Simulation summary

formula, space group, system, method, remark, result
dissociation step *Ir(CH₂CHCH₂)₂(CH₂CHCH) → *Ir(CH₂CHCH₂)₂ + *CH₂CHCH on the (100) facet of Ir, -, -, r2SCAN+rVV10//rev-vdW-DF2, the same calculation in rev-vdW-DF2 missed its lab check, activation energy from the adsorbed reactant 0.33 eV
surface-hydroxylated m-HfO₂(1̄11) (2.3 OH_t and 2.3 OH_br per nm²), -, "C atom (in C4H12N2Sb; bonded to 3 H and N; 1.1 Å above the adsorbate-free surface's top heavy atom; one of 3 alike) of the adsorbed product of the step O-H* + Sb(NMe2)3 → O-Sb(NMe2)2* + HNMe2, areal coverage of 0.76 per square nanometer", HSE06 ΔSCF on r2SCAN+rVV10 geometries, "its lab check passed, but had no case like this; the product may have lower forms; less sure, as electrons probably drifted into a level that the hole pulls down", binding energy Eb of the carbon 1s level with respect to the vacuum level of the surface without adsorbates (calibrated to one measured line) 290.84 eV
α-cristobalite SiO₂(101) with single silanols (one OH per surface Si) at 4.9 per nm², -, "reaction O-SiMe3* + Zr(NMe2)4 → O-Zr(NMe2)3* + SiMe3(NMe2) (inhibitor's displacement; following O-H* + SiMe3(NMe2) → O-SiMe3* + HNMe2; the grafted Si is bonded to one O of the surface), 1.63 nm² simulation cell", r2SCAN+rVV10, not checked against measurements; a barrierless path may exist; other bonds change too; the saddle may be that of another motion, "Eb,rev referenced to the adsorbed products 2.15 eV"
GaN(0001) with three Cl for every four top Ga atoms, -, "recoil ejection of Cl from the surface, PKA: Cl with 2 Cl–Ga bonds to the surface, depth from topmost atom: 0.24 Å, direction: outward normal, cell: 1.05 nm², temperature: 0 K", HSE06 on r2SCAN geometries, not checked against measurements, energy required to fully detach neutral Cl without re-optimisation of any atomic positions 4.32 eV
antipolar Pbca phase of Hf₀.₂₅Zr₀.₇₅O₂ with 6.25% Si substitution on the cation sublattice, -, "unstressed, disorder represented by a single Zr₂₃Hf₇Si₂O₆₄ quasirandom cell", PBEsol, not checked against measurements; a more distorted form of the stress-free polar phase is lower, relative energy with respect to the ferroelectric Pca2_1 phase 19.2 meV per formula unit
short-circuited Ir(111)/Hf₀.₅Zr₀.₅O₂(111)/Ir(111) capacitor with the film in the ferroelectric Pca2_1 phase, -, "6 cation planes thick, ordered alloy, fcc Ir strained to fit the film, abrupt single-domain model, polarization counted from cubic fluorite, with 1/2 O added for each outermost cation at its top interface, polarized away from the top interface", r2SCAN+rVV10, not checked against measurements, film-center-to-bulk ratio of out-of-plane polarization 79 %
thermal ALD of Ni₂Si on Ni-terminated δ-Ni₂Si(100) (b < a < c setting) using Ni(CH₂CHCH₂)₂ followed by SiH₄, -, "doses: 10 Pa for 2 s then 100 Pa for 10 s, with 5 s purges", a mean-field microkinetic model on r2SCAN+rVV10//rev-vdW-DF2 (worse than guessing on published processes), "this model missed its lab check; growth from the precursor alone may be false; the precursor already loosens a ligand as it lands; the model has no sink for the precursor's carbon, so any that stays limits growth; saturation is unsure, as dense layers rebuild the surface; unlimited, CVD-like growth from an endless supply of gas, off the film's composition, with solid C favoured; the amount may depend on the film's assumed reach", net growth per cycle (GPC) of Ni at 300 °C 390 atoms/nm²; net growth per cycle (GPC) of Si at 300 °C 780 atoms/nm²
amorphous In-Ga-Zn oxide (In:Ga:Zn = 2:3:1), -, "O atom (bonded to 1 In and 2 Ga; 3.07 Å from the defect) at an O vacancy (charge +2; the missing O was bonded to 2 Ga and 1 Zn; nearest metals Zn at 2.2 Å, In at 2.5 Å, Ga at 2.7 Å, Ga at 3.0 Å and Zn at 3.2 Å)", HSE06 on r2SCAN geometries, such values missed their lab check; a learned potential made the glass, ¹⁷O C_Q 6.17 MHz
(111) surface of germanium with every outermost atom terminated by a single hydrogen atom, -, "etch step (*Ge)SiI3 + H2O(g) → *GeH + SiI3(OH)(g) (H2O breaking the last Si-Ge back bond), lateral cell size: 1.25 nm²", HSE06-D3(BJ)//r2SCAN+rVV10, r2SCAN+rVV10 missed its lab check on barriers, "reaction barrier measured from the adsorbed initial state 1.88 eV; TS energy relative to isolated reactants 1.66 eV; reverse activation barrier with respect to the adsorbed final state 2.01 eV; overall energy barrier (largest increase from any state to a subsequent one, including desorption) 1.88 eV"
"GaAs(110) fully covered with Ga-OH and As-H groups (one OH per top Ga, one H per top As)", -, "F atom (in F5W; bonded to W; F-W 1.85 Å; one of 4 alike) of the adsorbed product of the step O-H* + WF6 → O-WF5* + HF, areal coverage of 0.74 per square nanometer", PBEsol ΔSCF on r2SCAN+rVV10 geometries, "its lab check passed, but had no case like this; the surface is metastable, as it has a lower form; the product may have lower forms; less sure, as electrons probably drifted into a level that the hole pulls down", binding energy Eb of the fluorine 1s level with respect to the vacuum level of the surface without adsorbates (calibrated to one measured line) 690.36 eV
amorphous oxide of Ga and Zn in the atomic ratio 2:1, -, "O atom (bonded to 2 Ga and 1 Zn; 2.59 Å from the defect) at interstitial H (charge -1; as H on metal; nearest metals Ga at 1.5 Å, Ga at 2.6 Å, Ga at 2.8 Å, Ga at 3.1 Å and Zn at 3.1 Å)", r2SCAN, "not checked against measurements; a learned potential made the glass; usually not the lowest form at this charge; includes a lasting rearrangement of the glass; without the cell's charged background, about 0.2 eV higher per unit of positive charge; with the core hole its sign may differ", initial-state O 1s core-level binding energy shift relative to the O average in the defect-free film -0.12 eV; initial-state O 1s core-level shift (CLS) from the same atom's binding energy in the pristine structure 0.14 eV
cleavage of the Ge–Ge bond in the Ge cluster model GeH₂(GeH₃)-GeH₃ by aqueous OH⁻, -, "2 more waters included explicitly, 1 mol dm⁻³ etchant, proceeds directly with no adduct", r2SCAN-D4/SMD//B3LYP-D4, this method missed its lab check, "G_rel of the reactant complex (RC) at 25 °C, with the infinitely separated reactants set to zero 27.1 kJ/mol; ΔG(separated reactants → intermediate) at 25 °C, with the bond cleaved and a new substituent on the central atom 70.2 kJ/mol; ΔG‡(TS2, H transfer) measured from the separated reactants at 25 °C 82.5 kJ/mol; ΔG(separated reactants → product complex) at 25 °C 37.4 kJ/mol"
rutile GeO2, P42/mnm, "vanadium (V, which isn't a vacancy) on Ge's site, in its lowest form at each charge", HSE06, not checked against measurements, "formation energy change ΔE_form at the VBM for defect charge +1 and a -1.5% hydrostatic change in cell volume 29 meV; formation energy change ΔE_form at the VBM for defect charge +1 and a +1.5% hydrostatic change in cell volume -36 meV; change in defect formation energy at -2% biaxial strain in the (001) plane for charge state +1, with the Fermi level at the VBM 67 meV; change in defect formation energy at +2% biaxial strain in the (001) plane for charge state +1, with the Fermi level at the VBM -132 meV; ΔEf (q = +1, EF = E_VBM) at -1% strain under uniaxial stress along [100] 5 meV; ΔEf (q = +1, EF = E_VBM) at +1% strain under uniaxial stress along [100] -20 meV"
Li in place of Al at the 180° domain wall on (10-10) in wurtzite AlN, -, "the zigzag inversion boundary IDB*, charge -2, one defect per 185 Å² of wall", r2SCAN+rVV10, "not checked against measurements; uncorrected for its images' field, which can attract the wall", domain-wall binding energy of the defect (positive = bound) 0.266 eV; magnitude of the energy change of the defect from one domain to the other 0.000 eV
H₃PO₄ attack on a Ti(OH)₃-OTi(OH)₃ cluster representing TiO₂ with Ti–O bond rupture in aqueous medium, -, "with 1 additional explicit H₂O, etchant 1 mol/L, path beginning with the incoming ligand binding to the metal", r2SCAN-D4/SMD//B3LYP-D4, "this method missed its lab check; in ωB97M-V/SMD it lies below a neighboring minimum, so is no barrier from that side; includes the metal's uptake of water; the metal may hold too few waters; forms with a further bridge, which can be much lower, were left out", Gibbs free energy of the fourth transition state (Ti-O bond cleavage) relative to the separated reactants at 25 °C -2.6 kJ/mol
gaseous Cu(nacnac)(C2H4), -, "name: (N,N'-dimethyl-2,4-pentanediiminato)(ethylene)copper", ωB97M-V//ωB97X-D3(BJ), -, N 2p weight in the hole orbital created by vertical ionization 47 %; C 2p weight in the hole orbital created by vertical ionization 44 %; H 1s weight in the hole orbital created by vertical ionization 6 %; RMS radius of the vertically ionized orbital 2.0 Å
"initially bare Si(100), with buckled dimers (p(2×2)), after adding 13.5 F per nm²", -, "one impact of a neutral 25 eV H atom, incident along the normal, on a line that passes 0.72 Å from F 1.0 Å above the top and 1.81 Å from Si 0.2 Å below the top, slab at 0 K, depths below the host's highest atom, negative above it", r2SCAN molecular dynamics, "one trajectory, not a mean", potential energy gained by the system at time 44.7 fs 1.90 eV; potential energy gained by the system at time 86 fs 1.26 eV
C2 Si1 Ti3, "P6₃/mmc, No. 194", "Cr diffusing by the vacancy mechanism, substituting for Si, as a complex with a vacant Si site", PBEsol on r2SCAN geometries, -, magnetic moment of Cr in the lowest-energy state 1.60 μB
In₂O₃ in the amorphous phase, -, "In atom (bonded to 5 O; 2.61 Å from the defect) at interstitial H (charge +1; as a hydroxyl; nearest metals In at 2.6 Å, In at 2.6 Å, In at 2.6 Å, In at 2.7 Å and In at 2.8 Å)", r2SCAN, "not checked against measurements; a learned potential made the glass; without the cell's charged background, about 0.2 eV higher per unit of positive charge; with the core hole its sign may differ", initial-state In 1s core-level binding energy shift relative to the In average in the defect-free film 0.25 eV; initial-state In 1s core-level shift (CLS) from the same atom's binding energy in the pristine structure 0.17 eV
beta-Ga₂O₃, "C2/m, No. 12", "point defect Na_Ga, octahedral Ga site, neutral charge state, defect concentration 1 × 10²⁰ cm⁻³, directionally averaged", r2SCAN + T-matrix and Boltzmann transport, "this method missed its lab check; rough, as an atom is too loosely held to be harmonic", LTC at 300 K with a 20 nm boundary MFP 4.88 W/(m K); LTC at 300 K with a 100 nm boundary MFP 7.07 W/(m K); LTC at 300 K with a 1000 nm boundary MFP 9.15 W/(m K)
bare (001) surface of C54-TiSi₂, -, "Si atom (bonded to 2 F, and to 2 Si of the surface) of intact adsorbed SiF2, areal coverage of 0.64 per square nanometer", RPBE ΔSCF on r2SCAN+rVV10 geometries, "not checked against measurements; the thin slab distorts; the surface is metastable, as it has a lower form; a bond of the surface opens", shift in Si 2p3/2 core ionisation energy (binding energy plus adsorbate-free surface work function) relative to silicon attached to 2 F in SiF₂ gas -5.66 eV
the aqueous cleavage of the Si-Cl bond of Si(SiH3)3-Cl (a cluster model of silicon after a halogen's etch) by F⁻, -, "6 further explicit waters, etchant at 1 mol/L, associative path", PBE0-D3(BJ)/SMD//B3LYP-D4, "this method missed its lab check; the change with temperature is unreliable; rough, as its top isn't a saddle", "log₁₀(k_TST/s⁻¹) per bond (80 °C, [etchant] = 1 M) 7.2"
bare non-crystalline Al₂O₃, -, "surface Al atom (bonded to 4 O, and to P of the adsorbate; 1.2 Å below the adsorbate-free surface's top heavy atom) beside intact adsorbed PH3, areal coverage of 0.90 per square nanometer", r2SCAN ΔSCF on r2SCAN+rVV10 geometries, "its lab check passed, but had no case like this; one small patch, and a learned potential made the glass; its calibration, in a metal, may not carry over", binding energy Eb of the aluminum 2p3/2 level with respect to the vacuum level of the surface without adsorbates (calibrated to one measured line) 80.22 eV
an extra Ni atom in amorphous SiO2 of low density, -, "charge +1, mean over cells", DD-PBE0 on r2SCAN geometries, not checked against measurements; the glass is a bond-switching model, overall barrier to travel 10 Å from the most stable position 0.80 eV